Calculated properties

compound, space group, system, functional, DOS within ~0.2 eV of EF [states/eV per atom]
rhombohedral Al4 Ni1 Pt3, No. 146, "biaxial ε∥ = +1%, (0001) plane", rev-vdW-DF2, 0.193